[r2SCAN meta-GGA] cubic C (Fd3̄m, #227), complex of an As substitutional and a H interstitial, net spin moment: 1 μB for charge +1, 0 μB for charge 0, metastable defect configuration for charge 0 (remark: the pair isn't bound at some charges): ΔQ (+1/0) = 0.46 amu^½ Å, largest single-atom relaxation between charge states +1 and 0 = 0.14 Å
[HISS] monoclinic ZnGaInO₄ (P2/m, #10), complex of an O self-interstitial and an O self-interstitial, ordered cations, spin moment of 1 μB in the -1 charge state and 0 μB in the -2 charge state (remark: one charge is never the lowest (negative U); the pair isn't bound at some charges): ΔQ (-1/-2) = 3.02 amu^½ Å, largest single-atom relaxation between charge states -1 and -2 = 0.24 Å
[HSE06 hybrid DFT] anatase TiO₂ (I4₁/amd, #141), Zn dopant on a Ti site, N↑ − N↓ equivalent to 1 μB at q = -1 and 0 μB at q = -2 (remark: one charge is never the lowest (negative U)): ΔQ (-1/-2) = 2.68 amu^½ Å, largest single-atom relaxation between charge states -1 and -2 = 0.22 Å
[HISS] corundum (Al₂O₃), As dopant on an Al site, N↑ − N↓ equivalent to 1 μB at q = +1 and 0 μB at q = 0 (remark: one charge is never the lowest (negative U)): ΔQ (+1/0) = 1.50 amu^½ Å, largest single-atom relaxation between charge states +1 and 0 = 0.15 Å
[HISS] wurtzite GaN, complex of a Sn dopant on a Ga site and a H interstitial, net spin moment: 1 μB for charge +1, 0 μB for charge 0, metastable defect configuration for charge 0 (remark: one charge is never the lowest (negative U)): ΔQ (+1/0) = 2.10 amu^½ Å, largest single-atom relaxation between charge states +1 and 0 = 0.27 Å
[HSE06 hybrid DFT] baddeleyite-type HfO₂, complex of a Sr dopant on a Hf site and an O vacancy defect, O site, CN = 3 (Hf), d_avg = 2.08 Å, M = 0 μB (q = 0), 1 μB (q = -1): ΔQ (0/-1) = 3.55 amu^½ Å, largest single-atom relaxation between charge states 0 and -1 = 0.34 Å
[HISS] tetragonal HfSiO₄ (I4₁/amd, #141), Mn dopant on a Hf site, N↑ − N↓ equivalent to 3 μB at q = 0 and 4 μB at q = -1: ΔQ (0/-1) = 2.67 amu^½ Å, largest single-atom relaxation between charge states 0 and -1 = 0.24 Å
[r2SCAN meta-GGA] diamond cubic Si, complex of an Al substitutional and a C interstitial, net spin moment: 0 μB for charge +1, 1 μB for charge 0, metastable defect configuration for charge 0 (remark: it has rearranged away from the named sites; the same atoms are lower as another defect): ΔQ (+1/0) = 0.73 amu^½ Å, largest single-atom relaxation between charge states +1 and 0 = 0.05 Å
[HSE06 hybrid DFT] interstitial H near the interface of Hf₀.₅Zr₀.₅O₂/SiO₂ on Si(001), 3.1 Å into the amorphous Hf0.5Zr0.5O2 from interface 2, the first interface of SiO2 with Hf0.5Zr0.5O2, bonded to 1 O at charge +1, bonded to 2 Hf + 1 Zr at charge -1 (remark: one site in one model; a metastable level; the H stays a proton, with its electrons on the stack's own atoms; this method missed its lab check; includes rebonding): ΔQ (0/-1) = 19.1 amu^½ Å
[r2SCAN meta-GGA] diamond-cubic Ge (Fd-3m), Pd on Ge's site, net spin 1 μB at charge +1 and 0 μB at charge 0 (remark: the spin is unsure; one charge would lose its carrier to a band): ΔQ (+1/0) = 2.94 amu^½ Å, largest single-atom relaxation between charge states +1 and 0 = 0.11 Å
[r2SCAN meta-GGA] 3C-SiC (F4̄3m, #216), Fe dopant on a Si site, N↑ − N↓ equivalent to 2 μB at q = +2 and 1 μB at q = +1 (remark: the spin is unsure; one charge would lose its carrier to a band): ΔQ (+2/+1) = 0.41 amu^½ Å, largest single-atom relaxation between charge states +2 and +1 = 0.02 Å
[HISS] monoclinic Ga₂O₃, Ir dopant on a Ga site, Ga site, CN = 6 (O), d_avg = 2.00 Å, M = 1 μB (q = +1), 0 μB (q = 0): ΔQ (+1/0) = 1.30 amu^½ Å, largest single-atom relaxation between charge states +1 and 0 = 0.09 Å
[r2SCAN meta-GGA] cubic Y₂O₃, Co dopant on an Y site, Y site, CN = 6 (O), d_avg = 2.28 Å, M = 4 μB (q = 0), 3 μB (q = -1): ΔQ (0/-1) = 1.75 amu^½ Å, largest single-atom relaxation between charge states 0 and -1 = 0.23 Å
[r2SCAN meta-GGA] ordered Hf₀.₅Zr₀.₅O₂ (Pc, #7), complex of an Y dopant on a Zr site and an O vacancy defect, at an O site coordinated by 1 Hf and 2 Zr (mean distance 2.11 Å), magnetic moment 1 μB in charge state 0 and 0 μB in charge state -1, metastable configuration in charge state -1 (remark: the pair isn't bound at some charges): ΔQ (0/-1) = 2.18 amu^½ Å, largest single-atom relaxation between charge states 0 and -1 = 0.11 Å
[HSE06 hybrid DFT] interstitial-type H defect near the boundary of non-crystalline La₂O₃ on non-crystalline SiO₂, 3.0 Å from interface 2 in a-La₂O₃, coordinated by 1 La and 1 O in the +1 charge state and by 3 La in the -1 charge state (remark: one site in one model; its depth differs with its charge; this method missed its lab check; includes rebonding): ΔQ (+1/-1) = 12.2 amu^½ Å
[HSE06 hybrid DFT] β-Si₃N₄ (P6₃/m, #176), complex of a Hf dopant on a Si site and a N vacancy defect, N site, CN = 3 (Si), d_avg = 1.74 Å, M = 1 μB (q = -2), 0 μB (q = -3): ΔQ (-2/-3) = 2.10 amu^½ Å, largest single-atom relaxation between charge states -2 and -3 = 0.32 Å
[DD-r2SCAN] m-ZrO₂, vanadium dopant on a Zr site, N↑ − N↓ equivalent to 0 μB at q = +1 and 1 μB at q = 0: ΔQ (+1/0) = 2.51 amu^½ Å, largest single-atom relaxation between charge states +1 and 0 = 0.32 Å
[HISS] rutile GeO₂, Mo dopant on a Ge site, N↑ − N↓ equivalent to 0 μB at q = +2 and 1 μB at q = +1: ΔQ (+2/+1) = 2.45 amu^½ Å, largest single-atom relaxation between charge states +2 and +1 = 0.12 Å
[HSE06 hybrid DFT] Zn on Al's site near the interface of amorphous Al2O3 on amorphous InGa3Zn2O8, 2.0 Å into the amorphous Al2O3 from interface 2, at a site bonded to 4 O (remark: one site in one model; involves a charge at which the stack's own anions bond to each other; not converged with the cell's size; this method missed its lab check; includes rebonding): ΔQ (+1/-1) = 11.9 amu^½ Å
[HSE06+D3(BJ)] an O dangling bond (backed by two Hf) near the interface of amorphous HfO2 on monolayer WS2, 1.2 Å into the amorphous HfO2 from interface 1 (remark: one site in one model; this method missed its lab check): ΔQ (0/-1) = 4.2 amu^½ Å
[HSE06 hybrid DFT] interstitial H near the Si₃N₄/Si(111) interface, depth of 0.6 Å in amorphous Si₃N₄ from interface 1, 1 N neighbor(s) in charge state +1, 1 Si neighbor(s) in charge state -1 (remark: one site in one model; one charge is only metastable; the glass itself may hold the carrier; its depth differs with its charge; this method missed its lab check; includes rebonding): ΔQ (+1/-1) = 6.6 amu^½ Å
[HSE06 hybrid DFT] interstitial H near the interface of SiO₂ on the polar faces of Al₀.₂₅Ga₀.₇₅N, 2.4 Å into the amorphous SiO2 from interface 1, the metal face, (0001), of Al0.25Ga0.75N against SiO2, bonded to 1 O at charge +1, bonded to 1 Al + 1 Si at charge -1 (remark: one site in one model; its depth differs with its charge; this method missed its lab check; includes rebonding): ΔQ (+1/-1) = 19.4 amu^½ Å
[r2SCAN meta-GGA] wurtzite AlN (P6₃mc, #186), Pt dopant on an Al site, N↑ − N↓ equivalent to 2 μB at q = +1 and 3 μB at q = 0: ΔQ (+1/0) = 3.07 amu^½ Å, largest single-atom relaxation between charge states +1 and 0 = 0.25 Å
[HISS] zinc-blende Si₀.₅Ge₀.₅ (F4̄3m, #216), complex of a B dopant on a Ge site and a Ge vacancy defect, chemically ordered alloy, total spin moment of 1 μ_B in the 0 charge state and 0 μ_B in the -1 charge state (remark: the same atoms are lower as another defect; the spin is unsure): ΔQ (0/-1) = 3.39 amu^½ Å, largest single-atom relaxation between charge states 0 and -1 = 0.35 Å